Simulation summary

hexagonal Sn3Fe2Ti3 [P-62m, #189] / r2SCAN / Sn 5p electron count per atom (filled states) 2.9 / Sn 5p-band center vs. EF (occupied states) -3.54 eV
Ce2CoIn8 [P4/mmm] / r2SCAN / net magnetization 0.00 Bohr magnetons per atom